DFT results

pristine Ru(0001), reaction [C4H9S]* + Al(iBu)3 → iBu* + [C4H9S]Al(iBu)2 (Al(iBu)3 = triisobutylaluminium) at a full inhibitor layer of butanethiol (bound by BuSH → C4H9S* + ½ H2; 5.7 per nm²), less one molecule per cell,, 1.57 nm² surface unit cell | r²SCAN+rVV10 (remark: an inhibitor lifts off the surface, over an unknown barrier; an unconfirmed saddle) | reacting Al-S distance at the transition state: 2.25 angstrom | reacting Al-C distance at the transition state: 2.53 angstrom | reacting C-Ru distance at the transition state: 2.47 angstrom